- adsorbate-free Si(100) with dimers buckled in a p(2×2) pattern relative to a-HfO2 (OH coverage 6.7 nm⁻²), initial uptake of GeH4 with no inhibitor, P_prec = 10 Pa: transition-state theory on optB88-vdW//r2SCAN+rVV10 (no better than guessing on published processes) (remark: r2SCAN+rVV10 missed its lab check on sticking probabilities; first steps on ideal surfaces, not a film's selectivity; one patch of a glass that a learned potential made; the limits are for a further step that takes 1 s or no time; this approach missed its lab check on selectivity; uptake on bare Si may be too low) lower bound on log10 of the uptake rate on bare silicon relative to HfO2 at 400 °C 5.6, lower bound on log10 of the uptake rate on bare silicon relative to HfO2 at 500 °C 5.1, lower bound on log10 of the uptake rate on bare silicon relative to HfO2 at 600 °C 4.1, upper limit of log10 selectivity (ratio of uptake rates) for bare Si over HfO2 at 400 °C 10.0, upper limit of log10 selectivity (ratio of uptake rates) for bare Si over HfO2 at 500 °C 8.8, upper limit of log10 selectivity (ratio of uptake rates) for bare Si over HfO2 at 600 °C 7.3